Simulation summary

[SCAN+rVV10] Bi₃Sc₂SbTe₉ (P1, No. 1), neutral antisite Sb on the Bi sublattice (site 3 of 3), 30-atom cell, from the pure elements (remark: doubtful: it includes the strain energy of another functional's geometry): formation energy = 0.10 eV
[r2SCAN meta-GGA] MoPt5 (Cmmm), (010) surface, 17.7 Å film: density of states within about 0.2 eV of the Fermi level = 1.197 states/eV per atom
[r2SCAN meta-GGA] tantalum diarsenide (TaAs₂) (C2/m, No. 12), (010) slab, 10.1 Å film: surface energy = 1.76 J/m²
[r2SCAN meta-GGA] BaSrOsRhO6 (R3): formation energy = -1.95 eV per atom
[DFT (PBEsol)] CrLaOSe₂(010) slab (C2/m, No. 12), 3.9 Å film: computed band gap = 0.00 eV
[LAK] SnRhHf (P6̄2c, No. 190): density of states within about 0.4 eV of the Fermi level = 0.303 states/eV per atom
[MS0] WZrO₄ (I4₁/amd, No. 141): density of states within about 0.4 eV of the Fermi level = 0.662 states/eV per atom
[WC] PdMgSrGe₂ (I4̄m2, No. 119): density of states within about 0.4 eV of the Fermi level = 0.367 states/eV per atom
[MACE-MPA-0 (machine-learned potential)] Al₇Ni (Fm3̄m, No. 225), Co-for-Ni substitution, 1 in 4: substitution energy = 0.15 eV
[r2SCAN meta-GGA] TaHfCN(112̄0) slab (P3m1, No. 156), 7.7 Å film: surface energy = 3.25 J/m²
[r2SCAN meta-GGA] PbRbSbCl₆ (P312, No. 149), neutral O interstitial defect, 27-atom cell: largest shift of a host atom = 1.232 Å
[mBEEF] KLiCu2Cl4 (I222), (001) surface, 8.0 Å film (remark: doubtful: it includes the strain energy of another functional's geometry): surface energy = 0.12 J/m²
[r²SCAN-L] diplatinum silicide (Pt₂Si) (I4/mmm, No. 139), Cd-for-Si substitution, 1 in 8 (remark: doubtful: it includes the strain energy of another functional's geometry): substitution energy = 1.96 eV
[HISS] Pd7In3 (C2/m): density of states within about 0.4 eV of the Fermi level = 0.218 states/eV per atom
[DD-RSH-CAM] wurtzite-stannite Cu₂MgSiSe₄, Co-for-Cu substitution, 1 in 8: computed widest gap near the Fermi level = 2.083 eV, computed gap between filled and empty levels = 2.083 eV, net spin moment of the cell = 2 μB, largest spin moment on one atom = 1.998 μB
[r2SCAN meta-GGA] Ga₃RuZr₂ (P6₃/mmc, No. 194): lattice constant a = 5.243 Å, lattice constant c = 8.408 Å, density = 8.175 g/cm³, mean distance to the nearest neighbour = 2.723 Å, shortest distance between two atoms = 2.598 Å